Computed values

| formula | system | theory | remark | BE(Rh 3d5/2) relative to the Fermi edge with single-line experimental calibration [eV] | ΔEB(Rh 3d5/2) relative to the substrate line [eV] |
|---|---|---|---|---|---|
| bare Rh(111) | surface Rh atom (bonded to 9 Rh, and to Cl of the adsorbate; level with the adsorbate-free surface's top heavy atom; one of 4 alike) beside the adsorbed product of the step SiCl4 → SiCl3* + Cl*, coverage 1.01 per nm² | RPBE ΔSCF on r²SCAN+rVV10 geometries | its lab check passed, but had no case like this; the product may have lower forms | 306.88 | -0.34 |